Calculated properties

According to r2SCAN, ZrTa7Al4C4 (Cm, No. 8) has a volume of 15 Å^3/atom. According to PBEsol, AuAsTe (C2/m, No. 12) has a volume of 24 Å^3/atom. At the MACE-MPA-0+D3(BJ) (machine-learned potential) level, Ba2SrIn2As2P2 (Cm, No. 8) shows a volume of 29 Å^3/atom. According to r2SCAN, NiV2S4 (C2/m, No. 12) has a volume of 15 Å^3/atom.